Simulation summary

With r²SCAN, we obtain for eta-carbide CNi2W4 a colour CIELAB (L*) of 79, a colour CIELAB (a*) of 0.00, a colour CIELAB (b*) of 4 and a colour CIELAB (C*) of 4.